{"compound": "the reaction MoF5* → MoF4* + F* on Si-terminated tetragonal MoSi2(112) precovered with 6.5 CH3 per nm²", "system": "1.24 nm² cell", "method": "RPBE//rev-vdW-DF2", "remark": "the surface itself rearranges; the layer rearranges into a higher form than its reference, and a lower one may exist; the layer has a lower arrangement that the search missed; the saddle has no imaginary mode on a rigid slab; may include a further rebuilding of the surface; the reactant is unbound in this method, so this means little", "activation barrier from the adsorbed reactant [eV]": 0.43}
{"compound": "reaction Cu(hfac)(cod)* → Cu(cod)* + hfac* on Al-terminated θ-CuAl2(001) precovered with 21.9 Cu per nm²", "system": "1.83 nm² cell, cod: 1,5-cyclooctadiene, hfac: hexafluoroacetylacetonate", "method": "RPBE//rev-vdW-DF2", "remark": "the surface itself rearranges; the layer rearranges into a lower form than its reference; an adsorbed state may be short-lived; it may split as it lands; the saddle has no imaginary mode on a rigid slab; counts from the reactant's rearranged layer; the layer is metastable; an earlier saddle may be higher; the reactant is unbound in this method, so this means little", "activation barrier from the adsorbed reactant [eV]": 0.25}
{"compound": "decomposition of chemisorbed or physisorbed Hf(NH)F3 to surface-bound Hf(NH)F2 and F on Hf/N-terminated HfN(100)", "method": "optB88-vdW//rev-vdW-DF2", "remark": "the same calculation in rev-vdW-DF2 missed its lab check", "activation barrier from the adsorbed reactant [eV]": 1.34}
{"compound": "Cl elimination from adsorbed SiH3Cl to adsorbed SiH3 on Si-terminated Mo3Si(110) already carrying 8.9 Cl/nm²", "system": "1.35 nm² surface supercell", "method": "r²SCAN+rVV10//rev-vdW-DF2", "remark": "the same calculation in rev-vdW-DF2 missed its lab check on clean surfaces' barriers; the saddle has no imaginary mode on a rigid slab; the layer rearranges into a higher form than its reference, and a lower one may exist; DFT didn't follow the whole path", "activation barrier from the adsorbed reactant [eV]": 2.82, "energy of the transition state relative to the gas-phase reactant [eV]": 2.49}
{"compound": "SiCl3CH2CHCH2* → CH2CHCH2* + SiCl3* on the Ni/Si-terminated NiSi(010) surface (b < a < c)", "method": "RPBE//rev-vdW-DF2", "remark": "DFT didn't follow the whole path", "activation barrier from the adsorbed reactant [eV]": 1.35, "energy of the transition state relative to the gas-phase reactant [eV]": 0.65}
{"compound": "splitting of Pt(PF3)* into Pt* and PF3* on Si-terminated PtSi(011), indexed with b < a < c, precovered by 10.1 Si per square nanometre", "system": "1.58 nm² surface supercell", "method": "RPBE//rev-vdW-DF2", "remark": "the saddle has no imaginary mode on a rigid slab", "activation barrier from the adsorbed reactant [eV]": 1.29}
{"compound": "reaction Mo(HN(CH3)2)(N(CH3)2)3N* → Mo(N(CH3)2)3N* + HN(CH3)2* on Mo/N-terminated β-Mo2N(001)", "method": "r²SCAN+rVV10//rev-vdW-DF2", "remark": "the same calculation in rev-vdW-DF2 missed its lab check; only an estimate, as no saddle converged", "activation barrier from the adsorbed reactant [eV]": 0.96}
{"compound": "the reaction Ru(C2H5)Cp(CO)2* → RuCp(CO)2* + C2H5* on Ru(10-15) precovered with 1.8 (Cp) per nm²", "system": "1.69 nm² cell", "method": "rev-vdW-DF2", "remark": "this method missed its lab check on clean surfaces' barriers; the barrier may be far too high, as the path may not begin at the reactant's lowest pose", "activation barrier from the adsorbed reactant [eV]": 1.04, "energy of the transition state relative to the gas-phase reactant [eV]": -2.09}
{"compound": "Ir(cod)(Cp)* → Ir(cyclo-CCH2CH2CHCHCH2CH2CH)(Cp)* + H* step on Ir(100)", "system": "cod: 1,5-cyclooctadiene", "method": "RPBE//rev-vdW-DF2", "activation barrier from the adsorbed reactant [eV]": 1.08, "energy of the transition state relative to the gas-phase reactant [eV]": 1.02}
{"compound": "acetylacetonate release SiI2OC(CH3)(CHC(CH3)(O))* → acac* + SiI2* on mixed Co/Si-terminated CoSi2(110)", "system": "acac: acetylacetonate", "method": "RPBE//rev-vdW-DF2", "activation barrier from the adsorbed reactant [eV]": 0.40}
{"compound": "bond cleavage in SiH2Cl2* giving SiH2Cl* + Cl* on Si-terminated C54-TiSi2(111) after preadsorption of 15.4 F atoms nm⁻²", "system": "1.36 nm² surface supercell", "method": "RPBE//rev-vdW-DF2", "remark": "the surface itself rearranges; the layer rearranges into a lower form than its reference; the layer has a lower arrangement that the search missed; counts from the reactant's rearranged layer; may include a further rebuilding of the surface; the reactant is unbound in this method, so this means little", "activation barrier from the adsorbed reactant [eV]": 2.76}
{"compound": "dissociation of adsorbed Rh(CH2CHCH2)3 into adsorbed Rh(CH2CHCH2)2(CH2CHCH) and H on CH2CHCH2-precovered Rh(211) (2.2 CH2CHCH2 per nm²)", "system": "1.78 nm² surface supercell", "method": "optB88-vdW//rev-vdW-DF2", "remark": "the same calculation in rev-vdW-DF2 missed its lab check on clean surfaces' barriers", "activation barrier from the adsorbed reactant [eV]": 0.29, "energy of the transition state relative to the gas-phase reactant [eV]": -1.74, "energy of the transition state less that on the clean surface, both relative to the gas [eV]": 1.88}
{"compound": "the reaction Al(CH3)3* → Al(CH3)2* + CH3* on Al-terminated RuAl(100) precovered with 2.5 (EtCp) per nm²", "system": "1.61 nm² cell", "method": "rev-vdW-DF2", "remark": "this method missed its lab check on clean surfaces' barriers; the barrier may be far too high, as the path may not begin at the reactant's lowest pose; the saddle has no imaginary mode on a rigid slab; the layer rearranges into a higher form than its reference, and a lower one may exist; the search may have missed a lower arrangement of the layer", "activation barrier from the adsorbed reactant [eV]": 0.83}
{"compound": "the reaction TaH3(NH3)Cp2* → TaH3Cp2* + NH3* on N-terminated ε-TaN(10-11)", "method": "r²SCAN+rVV10//rev-vdW-DF2", "remark": "the same calculation in rev-vdW-DF2 missed its lab check; an adsorbate's ring lies on the surface, and has nearly left its metal", "activation barrier from the adsorbed reactant [eV]": 0.65}
{"compound": "reaction Si2H6* → 2 SiH3* on Si-terminated tetragonal WSi2(112) precovered with 9.6 CO per nm²", "system": "1.24 nm² surface supercell", "method": "RPBE//rev-vdW-DF2", "remark": "the surface itself rearranges; the layer rearranges into a lower form than its reference; an adsorbed state may be short-lived; the layer has a lower arrangement that the search missed; the saddle has no imaginary mode on a rigid slab; counts from the reactant's rearranged layer; the top may be too high, as its layer is in a higher form than the reactant's; the search may have missed a lower arrangement of the layer; may include a further rebuilding of the surface; the layer is metastable; DFT didn't follow the whole path; the reactant is unbound in this method, so this means little", "activation barrier from the adsorbed reactant [eV]": 2.20}
{"compound": "reaction HCl* → Cl* + H* on Si-terminated NbSi2(10-12) precovered with 9.1 Cl per nm²", "system": "1.53 nm² surface supercell", "method": "rev-vdW-DF2", "remark": "this method missed its lab check on clean surfaces' barriers; the surface itself rearranges; the layer rearranges into a lower form than its reference; the layer has a lower arrangement that the search missed; counts from the reactant's rearranged layer; the search may have missed a lower arrangement of the layer; may include a further rebuilding of the surface", "activation barrier from the adsorbed reactant [eV]": 0.86}